Simulation summary

gaseous MoO2Cl(NEt2), name: chloro(diethylamido)dioxomolybdenum by B2GP-PLYP-D3(BJ)//ωB97X-D3(BJ) (remark: not checked against measurements) → vertical ionization energy 9.33 eV, vertical electron affinity 0.27 eV, adiabatic electron affinity 1.35 eV, anion vertical detachment energy 2.19 eV